Computed values

## Ag2O3 in Fdd2, Hf substituting for Ag, 1 in 12
SOGGA results
remark: doubtful: it includes the strain energy of another functional's geometry
substitution energy: -9.55 eV